Simulation summary

1. reactant complex of the gas-phase abstraction Ir(MeCp)(cod) + CH3 → Ir(cyclo[CH2CH2CHCHCH2CHCHCH])(MeCp) + CH4, doublet; cod: 1,5-cyclooctadiene: ωB97X-D3(BJ) entropy at 298 K and 1 bar relative to the separated reactants -100.1 J/(mol K), total Hirshfeld charge on the first reactant's atoms 0.01 e, net spin population on the first reactant's atoms 0.02